Simulation summary

Task: estimate the r2SCAN ΔSCF on r2SCAN+rVV10 geometries result for an O atom (in C9H21O6Ti; bonded to C and Ti; accepting an H bond from O; one of 3 alike) of the adsorbed product of the step O-Ti(OiPr)3* + O3 → O-Ti(OiPr)2(OCMe2-OOOH)* (earlier: Ti(OiPr)4 binds at O-H and loses OiPr as iPrOH) on (001)-oriented anatase TiO$_2$ after surface hydroxylation (4.7 × 10¹⁴ terminal OH groups/cm²) (surface coverage 0.78 nm⁻²) (remark: not checked against measurements; the real surface's full reconstruction is left out; the product may have lower forms).
Answer: core-level O 1s binding-energy shift (relative to O bonded to C and Ti in gaseous Ti(OiPr)4) -0.08 eV and initial-state part of the O 1s shift (relative to O bonded to C and Ti in gaseous Ti(OiPr)4) 1.00 eV

Q: What does r2SCAN+rVV10 give for a surface Mg atom (bonded to 5 O, and to O of the adsorbate; 0.1 Å above the adsorbate-free surface's top heavy atom) beside intact adsorbed hexafluoroacetylacetone (enol) on bare MgO(100) (coverage 0.71 per nm²) (remark: at best metastable, as a reacted form is lower; a bond of the surface opens)?
A: The shortest bond length Mg-O is 2.00 Å, the longest bond length Mg-O is 2.33 Å and the bond length Mg-O (to the adsorbate) is 2.08 Å.

Q: What does r2SCAN with a full core hole give for an O atom (neighbours Zn at 2.01 Å (which has 4 O), In at 2.09 Å (4 O), In at 2.24 Å (5 O), In at 2.28 Å (6 O); 2.61 Å from the defect) at an O vacancy (charge 0; the missing O was bonded to 3 In and 1 Zn; nearest metals Zn at 1.6 Å, In at 2.1 Å, In at 2.3 Å, In at 2.8 Å and In at 2.9 Å) in amorphous In-Ga-Zn oxide (In:Ga:Zn = 5:1:6) (remark: such values missed their lab check; a learned potential made the glass)?
A: The shift of the onset of the O K-edge absorption (relative to the same atom without the defect) is -0.39 eV and the shift of the centroid of the O K-edge absorption (relative to the same atom without the defect) is -0.18 eV.

Q: What does LAK ΔSCF on r2SCAN geometries give for an O atom (of a hydroxyl; neighbours Ga at 1.97 Å (which has 5 O), In at 2.15 Å (6 O), Zn at 2.21 Å (5 O); H at 0.997 Å; 1.0 Å from the defect) at interstitial H (charge +1; as a hydroxyl; nearest metals Zn at 2.5 Å, Ga at 2.6 Å, In at 2.6 Å, Ga at 2.8 Å and Ga at 2.8 Å) in amorphous phase of In-Ga-Zn-O with 1:4:1 cation stoichiometry (remark: a learned potential made the glass; includes a lasting rearrangement of the glass; without the cell's charged background, about 0.2 eV higher per unit of positive charge)?
A: The core-level O 1s binding-energy shift (relative to its element's mean in the defect-free film) is 1.27 eV.

Q: What does HSE give for the C$_{N}$–S$_{N}$ pair in cubic BN (charge +1, spin 1/2, about Cs symmetry, nucleus: B with 3 N at 1.56 to 1.59 Å and 1 C at 1.57 Å, 1.57 Å from the atom with the most spin, mean of 2 alike) (remark: in a test radical the isotropic part was over 25% off the all-electron value)?
A: The principal ¹¹B hyperfine value (smallest in size) is -9.25 MHz, the principal ¹¹B hyperfine value (middle in size) is -13.0 MHz, the principal ¹¹B hyperfine value (largest in size) is -13.9 MHz and the core-polarization part of the isotropic ¹¹B hyperfine coupling is 1.32 MHz.

Q: What does r²SCAN give for the copper iodide CuI (space group F$\bar{4}$3m) (sheared along [11$\bar{2}$] on (111), cell otherwise free to relax)?
A: The true shear stress (at 1.4% shear strain) is 0.17 GPa, the true shear stress (at 3.5% shear strain) is 0.39 GPa, the true shear stress (at 7% shear strain) is 0.73 GPa, the true shear stress (at 10.5% shear strain) is 1.03 GPa, the true shear stress (at 14% shear strain) is 1.29 GPa and the true shear stress (at 17.5% shear strain) is 1.50 GPa.

Q: What does scalar-relativistic LDA give for an isolated system of one neutral lutetium atom and one neutral lead atom (ΔE = E$_{pair}$ − ΣE_atom, lowest electronic state identified) (remark: not checked against measurements; lacks spin-orbit coupling, which matters here)?
A: The interaction energy (2 Å apart) is 3.310 eV, the interaction energy (2.2 Å apart) is -0.272 eV, the interaction energy (2.4 Å apart) is -1.914 eV and the interaction energy (2.6 Å apart) is -2.525 eV.

Task: estimate the optB86b-vdW on r2SCAN geometries result for the Ir$_{W}$ defect in tungsten silicide WSi$_2$ (space group I4/mmm) (remark: not checked against measurements; may not be converged with the cell's size).
Answer: solution energy (against bulk Ir and bulk W) 1.17 eV

Task: estimate the RPBE//r2SCAN+rVV10 result for the reaction PH3(g) + CH3* → PH2* + CH4(g) (exchange with a surface group; the molecule's H atom bonds to the surface group's C atom, and the rest of the molecule stays on the surface) at a surface Ga atom on otherwise bare GaSb(110) (co-adsorbed H on an adjacent Sb, slab supercell with 1.58 nm² surface area per side) (remark: not checked against measurements).
Answer: adsorption energy before reaction (negative if bound) -0.20 eV, reaction energy (from the separated reactants to the separated products) -0.69 eV, reaction energy (from the separated reactants to the adsorbed products, before desorption) -0.54 eV and desorption energy of the gaseous product -0.15 eV

Task: estimate the r²SCAN result for the F$_{C}$–V$_{C}$ pair in 4H-SiC (space group P6$_3$mc) (both on k sites of C, spin moment 1 μB in charge state 0 and 0 μB in charge state -1) (remark: the carrier changes its orbital on the way; one vibration describes it poorly; from an extrapolated curve; such barriers missed their lab check, and real ones can be far lower).
Answer: classical capture barrier from the configuration-coordinate curves (hole capture at charge -1) 0.28 eV

Q: What does RPBE give for diffusion of the interstitial B along the Σ5 (310)[001] symmetric tilt grain boundary in θ-CuAl2 (remark: not checked against measurements; some host atoms leave their sites in the lowest form)?
A: The segregation energy from the same defect in bulk CuAl2 (negative if bound) is -0.27 eV.

Task: estimate the rev-vdW-DF2 with HSE06 band edges result for the Ru$_{i}$ defect in cubic ZnS (chemical potentials referenced to the elemental phases) (remark: a lower state may be missing; not checked against measurements).
Answer: formation energy with Fermi level in mid gap 4.03 eV and most stable charge with Fermi level in mid gap 1 e

Task: estimate the r²SCAN result for V_O–H complex near the a-HfO$_2$/a-In$_2$O$_3$ interface (a-HfO$_2$ side of interface 1, d = 5.4 Å) (remark: one site in one model; the defect moves or rebonds away from this site; a lower structure may be missing; the passivant doesn't stay bonded at the defect; includes a wider rearrangement of the stack; not checked against measurements).
Answer: passivation reaction energy (negative if exothermic) exchanging atoms with H2 molecules (Fermi level at mid-gap of amorphous In2O3) -1.58 eV

Q: What does LAK on r2SCAN geometries give for an O atom (bonded to 2 In and 2 Ga; 2.91 Å from the defect) at an O vacancy holding one H (charge -1; as H on metal; the missing O was bonded to 1 In and 2 Ga; nearest metals In at 1.5 Å, Ga at 2.1 Å, Ga at 2.1 Å, In at 3.2 Å and Ga at 3.4 Å) in amorphous In-Ga oxide (In:Ga = 2:1) (remark: such values missed their lab check; a learned potential made the glass; the structure isn't a minimum in HSE06; it may ionize in a larger cell; metals trap two of the electrons, and in HSE06 such forms are almost never as stable as charge +1)?
A: The quadrupole coupling C_Q of ¹⁷O is 1.47 MHz.

Task: estimate the rev-vdW-DF2 result for H$_2$O* + F* → HF* + OH* on Ir(211) (12.8 F/nm² precoverage) (1.09 nm² of surface per periodic cell) (remark: not checked against measurements; the layer rearranges into a higher form than its reference, and a lower one may exist; an adsorbed state may be short-lived).
Answer: reaction energy (each species adsorbed separately) 0.64 eV

Q: What does HSE give for Ti on Si's site near the interface of SiO2 on Si(001) (model 3) (1.6 Å into the amorphous SiO2 from interface 2, at a site bonded to 4 O, Fermi level at the VBM of Si, against hcp Ti and Si) (remark: one site in one model; a hybrid's energy for a metal is a doubtful reference; not checked against measurements)?
A: The formation energy (charge 0) is -0.78 eV.

Task: estimate the r²SCAN result for Ta on In's site in InAlP2 (space group P-4m2).
Answer: Bader charge of the Ta atom (defect charge +2) 1.75 e, Bader charge of the Ta atom (defect charge +1) 1.60 e and Bader charge of the Ta atom (defect charge 0) 1.42 e

Q: What does r²SCAN give for AlSb (F-43m) with Si on 6.25% of the Sb sites (1.1×10²¹ cm⁻³) (periodic array of neutral dopants, at the undoped r2SCAN+rVV10 lattice, no spin-orbit coupling) (remark: not checked against measurements)?
A: The dopant scattering potential for holes (rms matrix element times cell volume, between states 0.72 Å⁻¹ apart and 0.22 eV from the band edge) is 33 eV Å³.

Q: What does ωB97X-D3(BJ) give for ReF$_6$ + SiH$_2$I$_2$ → ReF$_5$I + SiH$_2$FI (gas-phase ligand exchange)?
A: The activation entropy at 298 K and 1 bar (from separated reactants, doublet path) is -179.5 J/(mol K) and the zero-point contribution to the activation enthalpy (from separated reactants, doublet path) is 7.0 kJ/mol.

Task: estimate the r2SCAN+rVV10 result for single Si atom on free-standing 1L h-BN with a single B vacancy rimmed by 3 substitutional O atoms (remark: bonds of the sheet break open; the atom probably desorbs more easily than it passes).
Answer: zero-point correction to the barrier to pass through the sheet from where it lands 0.00 eV

Task: estimate the r²SCAN result for O bound to the C vacancy in tungsten carbide W$_2$C (space group P$\bar{3}$1m) (most favorable of the nonequivalent C sites, O surrounded by 4 W and 2 C atoms).
Answer: shortest O-W distance 1.95 Å, shortest O-C distance 2.51 Å, distance of O from the nearest ideal W site (an occupied one) 1.71 Å and distance of O from the nearest vacated C site 1.9 Å

Task: estimate the r2SCAN+rVV10//rev-vdW-DF2 result for the reaction AlH(CH3)2* → AlH(CH3)* + CH3* on Al/Ni-terminated NiAl(110) precovered with 7.5 CH3 per nm² (0.94 nm² cell) (remark: the same calculation in rev-vdW-DF2 missed its lab check on clean surfaces' barriers; the barrier may be far too high, as the path may not begin at the reactant's lowest pose; counts from the reactant's rearranged layer; the top may be too high, as its layer is in a higher form than the reactant's).
Answer: energy of the transition state relative to the gas-phase reactant -0.63 eV and energy of the transition state less that on the clean surface, both relative to the gas 1.14 eV

Task: estimate the r2SCAN ΔSCF on r2SCAN+rVV10 geometries result for a surface Ga atom (bonded to 3 O, and to F of the adsorbate; 0.1 Å below the adsorbate-free surface's top heavy atom; one of 2 alike) beside reacted WF6 (split into F5W (on Ga and O) and F (on Ga)) on pristine (010) facet of β-phase Ga$_2$O$_3$ (surface coverage 0.73 nm⁻²) (remark: its lab check passed, but had no case like this; the surface is metastable, as it has a lower form; other products may be lower).
Answer: core-level Ga 2p3/2 binding-energy shift (relative to the substrate's own line) 0.09 eV, initial-state part of the Ga 2p3/2 shift (relative to the substrate's own line) -0.12 eV and final-state (screening) part of the Ga 2p3/2 shift (relative to the substrate's own line) 0.21 eV

Q: What does r2SCAN+rVV10 give for a surface Si atom (bonded to 3 N, and to O of the adsorbate; 0.3 Å above the adsorbate-free surface's top heavy atom; one of 2 alike) beside reacted acetylacetone (enol) (split into C5H7O2 (on Si) and H (on N)) on pristine (10$\bar{1}$0) facet of β-phase Si$_3$N$_4$ (surface coverage 0.76 nm⁻²) (remark: other products may be lower)?
A: The shortest bond length Si-N is 1.67 Å, the longest bond length Si-N is 1.72 Å and the bond length Si-O (to the adsorbate) is 1.71 Å.

Q: What does HSE give for O-site C with added H close to the a-SiO$_2$/a-InGaZnO$_4$ interface (a-InGaZnO$_4$ side of interface 2, d = 6.4 Å) (remark: one site in one model; one charge is only metastable; includes a wider rearrangement of the stack; an unsure charge correction; its depth differs with its charge; this method missed its lab check)?
A: The transition level above valence band of amorphous InGaZnO4 (+7/+6) is 5.04 eV and the transition level above valence band of amorphous InGaZnO4 (+5/+4) is 4.65 eV.

Task: estimate the RPBE//r2SCAN+rVV10 result for the reaction HF(g) → HF(surface, split or whole) on a-SiO$_2$ (free OH termination) + 5.5 HF(ads)/nm² in a rearranged geometry (simulation cell with a 1.45 nm² cross-section parallel to the surface) (remark: not checked against measurements; a rebuilt layer, which a real surface needn't reach; its edge-sharing tetrahedra may be unusually reactive; one patch of a glass that a learned potential made).
Answer: mean reaction energy (from 4.1 per nm² up to this coverage) -0.38 eV

Task: estimate the PBEsol on r2SCAN+rVV10 geometries result for (0001)-oriented wurtzite AlN between shorted (111)-oriented vanadium electrodes (8 cation layers, mismatch taken up by straining the bcc V, abrupt interfaces, no domain walls) (remark: the same calculation in HSE06 missed its lab check; an electrode reconstructed).
Answer: electron barrier (interface that the polarization points away from) 2.21 eV, electron barrier (interface that the polarization points toward) 1.93 eV, hole barrier (interface that the polarization points away from) 2.00 eV and hole barrier (interface that the polarization points toward) 2.28 eV

Task: estimate the rev-vdW-DF2 result for Si(OEt)4 adsorbed on bare θ-TaN(0001), ending in Ta (molecular adsorption, coverage 1.12 nm⁻²) (remark: the surface is metastable, as it has a lower form; at best metastable, as a reacted form is lower in r2SCAN+rVV10).
Answer: shortest bond from adsorbate O to surface Ta 2.12 Å

Q: What does r2SCAN-D4/SMD//B3LYP-D4 give for the aqueous cleavage of the Ga-O bond of Ga(OH)2(H2O)-OZn(OH)(H2O)2 (a cluster model of an oxide of In, Ga, Zn or Sn, such as IGZO or ITO) by OH⁻ (reactants plus 3 explicit H2O, etchant conc. 1 M, hydrolysis route) (remark: this method missed its lab check; includes the metal's uptake of water; the metal may hold too few waters; forms with a further bridge, which can be much lower, were left out)?
A: The Gibbs energy of the transition state relative to the separated reactants (Ga-O breaks, 25 °C) is -11.7 kJ/mol.

Task: estimate the r²SCAN result for the nickel silicide Ni$_2$Si (space group Pnma) (Co$_2$Si-type cell with c > a > b, [001] shear loading on (010), otherwise stress-free).
Answer: true shear stress (at 1.4% shear strain) 0.93 GPa, true shear stress (at 3.5% shear strain) 2.28 GPa, true shear stress (at 7% shear strain) 4.40 GPa, true shear stress (at 10.5% shear strain) 5.69 GPa, true shear stress (at 14% shear strain) 6.25 GPa and true shear stress (at 17.5% shear strain) 6.39 GPa

Task: estimate the HSE06 ΔSCF on r2SCAN+rVV10 geometries result for a surface Al atom (bonded to 5 O, and to S of the adsorbate; 0.2 Å below the adsorbate-free surface's top heavy atom) beside intact adsorbed EtSH on pristine α-Al$_2$O$_3$(1$\bar{1}$02) (surface coverage 0.82 nm⁻²) (remark: its lab check passed, but had no case like this; at best metastable, as a reacted form is lower).
Answer: core-level Al 2p3/2 binding-energy shift (relative to the substrate's own line) 0.03 eV

Q: What does CCSD(T) with measured sublimation enthalpies give for the reaction Pt(acac)2(g) + 3/4 (CH3)3CNH2(g) → Pt(s) + 7/4 Hacac(g) + 3/4 CH3C(CH2)NH2(g) + 3/4 C2H4(g) + 1/2 CO(g) (Hacac: acetylacetone (enol), acac: acetylacetonate)?
A: The reaction enthalpy at 298 K is 0.20 eV.